Compound & Symmetry & Functional & Result \\
\hline
trigonal TcAgKCl6 & #163 & r2SCAN+rVV10 & nearest neighbours (Tc–Cl) 2.36 Å; nearest neighbours (Ag–Cl) 2.73 Å; nearest neighbours (K–Cl) 3.06 Å \\
orthorhombic GaCa2Si3 & #44 & r²SCAN & nearest neighbours (Si–Si) 2.30 Å; nearest neighbours (Ga–Si) 2.37 Å; nearest neighbours (Ca–Si) 3.07 Å \\
La2Rh4ZnAs3 & P-4m2 & r²SCAN & nearest neighbours (Rh–As) 2.43 Å; nearest neighbours (Rh–Zn) 2.48 Å; nearest neighbours (La–As) 3.24 Å \\
monoclinic CoSc2Si2 & #12 & r²SCAN & nearest neighbours (Co–Si) 2.26 Å; nearest neighbours (Sc–Si) 2.72 Å \\
orthorhombic GaInSr3Si2 & #44 & r²SCAN & nearest neighbours (Ga–Si) 2.51 Å; nearest neighbours (In–Ga) 2.63 Å; nearest neighbours (In–Si) 2.64 Å; nearest neighbours (Sr–Ga) 3.28 Å; nearest neighbours (Sr–Si) 3.32 Å \\
La7AuBr12 & P-1 & r2SCAN+rVV10 & nearest neighbours (La–Au) 2.94 Å; nearest neighbours (La–Br) 3.00 Å \\
monoclinic MoTe3 & #14 & r2SCAN+rVV10 & nearest neighbours (Mo–Te) 2.65 Å \\
Ca3Ta2O8 & Cmce & r²SCAN & nearest neighbours (Ta–O) 1.84 Å; nearest neighbours (Ca–O) 2.27 Å \\